V_O+NH defect near the interface of a-Al$_2$O$_3$ on β-Ga$_2$O$_3$($\bar{2}$01), at a depth of 1.1 Å in amorphous Al$_2$O$_3$ from interface 1
functional: HISS
remark: one site in one model; the passivant doesn't stay bonded at the defect; includes a wider rearrangement of the stack; the same calculation in HSE06 missed its lab check
(+6/+3) trap energy level above the β-Ga$_2$O$_3$ valence band (E$_T$ − E$_V$): 1.19 eV
(+3/0) trap energy level above the β-Ga$_2$O$_3$ valence band (E$_T$ − E$_V$): 2.26 eV

near-interfacial V_O center in the SiO$_2$ (amorphous)/β-Ga$_2$O$_3$(010) stack, at a depth of 5.8 Å in amorphous SiO$_2$ from interface 1, 2-fold coordinated by Si
functional: r²SCAN
remark: one site in one model; a metastable level in HSE06; the same calculation in HSE06 missed its lab check
(+1/0) trap energy level above the β-Ga$_2$O$_3$ valence band (E$_T$ − E$_V$): 0.94 eV